Calculated properties

Q: What does derived from r2SCAN, and from the RPA on the lowest face (on RPBE's orbitals, with r2SCAN's relaxation) give for Al1 W1 (P4/nmm, No. 129)?
A: The ratio of shear modulus times atomic spacing to surface energy by the RPA is 21.9.

Task: estimate the r²SCAN result for Fe2 Zn5 (P4/mbm, No. 127).
Answer: formation energy 0.02 eV per atom

Q: What does r²SCAN give for the (001) surface of Al1 B1 Mg2 O5 (Pbam, No. 55) (remark: may be polar)?
A: The surface energy is 1.57 J/m².

Q: What does r²SCAN give for Al1 Fe5 Si4 (P2_1, No. 4)?
A: The density is 6.17 g/cm³, the energy above competing phases is 41 meV/atom, the cohesive energy is 4.82 eV/atom and the states at Fermi level is 0.40 per eV per atom.